DFT results

According to PBEsol+DMFT, Na2ScMnO4 [P2/m] has a largest local d moment surviving at long times in the paramagnet of 3.919 Bohr magnetons and a highest instantaneous on-site magnetic moment of the d electrons of 3.997 Bohr magnetons.
According to r²SCAN, intermetallic Y₅Cu₄Ga [P4/mmm] (-2.4% axial strain in the [001] direction) has a mean density of states in a window of roughly ±0.2 eV centred on EF of 0.558 states/eV per atom and a tension-positive uniaxial stress of -2.715 GPa.
At the r²SCAN level, Cd3HgZn4Te8 [R3m] shows an E_f of -0.50 eV per atom.
At the r²SCAN level, CrFe2Ni5 [I4/mmm] (-2% biaxial strain in the (001) plane) (remark: doubtful: it relaxed to a cell whose proportions differ from the given one's by over 8%) shows an average volume per atom of 11.3 A^3/atom.